Calculated properties

With RPBE//r²SCAN+rVV10, we obtain for the reaction GeH3C4H9(g) → GeH2C4H9* + H* (dissociative adsorption) at the two atoms of one dimer (bare Si and bare Si) on unpassivated, adsorbate-free Si(001) surface, 2×1 (2.36 nm² supercell) (remark: r2SCAN+rVV10 missed its lab check on barriers) an E_a from the adsorbed state of 0.26 eV, a transition-state energy relative to the separated reactants of 0.26 eV and an energy barrier of the reverse step of 1.88 eV.

Calculations on the reaction O-H* + Mo(MeCp)(CO)2(NO) → O-Mo(CO)2(NO)* + MeCpH (Mo(MeCp)(CO)2(NO) = dicarbonyl(methylcyclopentadienyl)(nitrosyl)molybdenum) on non-crystalline SiO2 with 4.1 surface OH groups per square nanometer (surface cell area 1.45 nm²) with rev-vdW-DF2//r²SCAN+rVV10 (remark: r2SCAN+rVV10 missed its lab check on barriers; one patch of a glass that a learned potential made; the slab has a lower form) yield an activation barrier relative to the adsorbed state of 1.82 eV and a transition-state energy relative to the separated reactants of 0.78 eV.